Simulation summary

crystal & symmetry & theory & result \\
\hline
Ca$_3$Ag$_4$Si$_2$ & C2/m, no. 12 & r²SCAN & worst-axis resistivity scaling figure of merit ρ$_0$ × λ 38.2 ×10⁻¹⁶ Ω m² \\
C$_{34}$H$_{31}$NO$_2$ & P1, no. 1 & r2SCAN+rVV10 & E$_{form}$ -0.07 eV/atom \\